Calculated properties

Calculations on AlPSiSe [P3m1] with LDA (remark: doubtful) yield an electron band mass of 0.33 m_0. With r2SCAN, we obtain for wurtzite CdSe [P63mc] (+1% biaxial strain in the (10-10) plane) a minimum optical phonon frequency ω_min at the Γ point (imaginary modes negative) of 34.63 cm^-1. With r2SCAN+D4, we obtain for Cd2Zn2S3Te [R3m] (-3% biaxial strain in the (0001) plane) a volume per atom of 23.2 Å3/atom. Calculations on MgPt [P4/mmm] with HSE06 (remark: doubtful) yield an average vF of 12.56 10⁵ m/s. Calculations on TiNb3C2N2 [Pmm2] with PET-OMat-S (machine-learned potential) yield a volume per atom of 11.0 Å3/atom. Calculations on NbTi2Te2 [I4/mmm] with r2SCAN+D3(BJ) yield a minimum optical phonon frequency ω_min at the Γ point (imaginary modes negative) of 62.62 cm^-1. Calculations on Zr2Mg3 [R-3m] with SevenNet-l3i5 (machine-learned potential) yield an incompressibility of 46 GPa. Calculations on Se5S3 [P1] (at 2 GPa) with HSE06+D3 yield a lattice parameter a of 5.253 Å, a length of lattice vector b of 6.744 Å, a c of 6.742 Å, a calculated density of 4.018 g cm⁻³, a mean nearest-neighbor separation of 2.159 Å and a minimum distance from S to its nearest neighbors of 2.123 Å. Calculations on TiCoCuIn [F-43m] with PBEsol yield an elastic stiffness coefficient c44 of 56.66 GPa, a Poisson's ratio (Hill) of 0.376, a polycrystalline longitudinal sound velocity of 5.061 km s⁻¹, a transverse sound velocity vt of the polycrystalline aggregate of 2.256 km s⁻¹ and a Debye characteristic temperature from elastic data of 314.4 K. Calculations on K2SeO3 [P-3m1] with LDA yield a mh* (harmonic average over directions) of 3.468 m_0. With evGW0@PBEsol, we obtain for CuBC4N4 (copper(I) tetracyanoborate) [P-43m] (-1.5% uniaxial strain along [001]) a calculated band-gap energy of 5.76 eV. Measurements on SnHgAg2S4 (orthorhombic) find a density of 5.774 g/cm³ (calculated from lattice parameters, X-ray). Calculations on SnHgAg2S4 [I-42m] with r2SCAN yield a lattice parameter a of 5.755 Å, a c of 11.94 Å, a calculated density of 5.568 g cm⁻³, a mean nearest-neighbor separation of 2.475 Å, a minimum distance from Ag to its nearest neighbors of 2.545 Å and a longest Ag–neighbour distance in the first coordination sphere of 2.545 Å. With SevenNet-0 (machine-learned potential), we obtain for L12 FeNi3 [Pm-3m] (-3% uniaxial strain along [110], other dimensions held) an E(ε) − E(0) of 8.120 meV per atom and a uniaxial stress σ (positive in tension) of -8.340 GPa. Calculations on Y2CaP [R-3m] with r2SCAN yield a (ρλ)_ab of 20.60 10⁻¹⁶ Ω m² and a c-axis resistivity–mean free path product of 55.03 10⁻¹⁶ Ω m². Calculations on HgPbSe2 [Cm] (at 4 GPa) with PBE0-1/3 yield a calculated band-gap energy of 2.25 eV. With PET-OMat-S (machine-learned potential), we obtain for Cr3N [P6322] a minimum optical phonon frequency ω_min at the Γ point (imaginary modes negative) of 123.6 cm^-1. Calculations on PdTaGe [P-62m] with PBEsol yield a formation energy from the elements of -0.40 eV/atom. With r2SCAN, we obtain for TlPd7 [I4/mmm] a calculated density of 12.55 g cm⁻³, a mean nearest-neighbor separation of 2.782 Å, a lattice parameter a of 3.968 Å, a c of 15.96 Å and a mean distance d_avg of the 12 nearest atoms from the Tl site of 2.836 Å. With HSE06, we obtain for Sr4As [Pm-3m] a polycrystalline longitudinal sound velocity of 3.475 km s⁻¹, a transverse sound velocity vt of the polycrystalline aggregate of 1.964 km s⁻¹ and a Debye characteristic temperature from elastic data of 179.3 K. With HSE06, we obtain for Cr4MnCaSe8 [F-43m] a formation energy from the elements of -1.04 eV/atom. Calculations on MoMgCl6 [R-3] with HSE06 yield a formation energy from the elements of -1.30 eV/atom. With optB88-vdW, we obtain for Cs3TaSe2Po2 [Fmm2] (remark: without LO-TO splitting) a top zone-centre optical mode of 272 cm^-1. Calculations on ZnPtSc [I4mm] with HSE06 (remark: doubtful: it includes the strain energy of another functional's geometry) yield a formation energy from the elements of -0.99 eV/atom. Calculations on Ba2MgAl2As4 [C2/m] with sX-LDA yield a calculated band-gap energy of 0.55 eV.